1. cubic Nb3Sn, at a pressure of 6 GPa: PBE electronic density of states near the Fermi level (within about 0.2 eV) 1.408 states/eV per atom
2. shandite-type Rh3Pb2S2: r2SCAN ΔHf -0.47 eV per atom